TiO<sub>2</sub> (#62), (001)-oriented surface, 9.0 Å thick by WC (remark: doubtful: it includes the strain energy of another functional's geometry) => surface formation energy 0.8 J m-2; vs measured: TiO2 (rutile, P42/mnm): mean surface energy 2.2 J/m² (calorimetry)
AgGa<sub>2</sub>Se<sub>4</sub> (#82), Cd<sub>Ga</sub> center (site 2 of 2), 1 out of 10 by r2SCAN => N(E) within ~0.4 eV of E<sub>F</sub> 0.636 states/eV per atom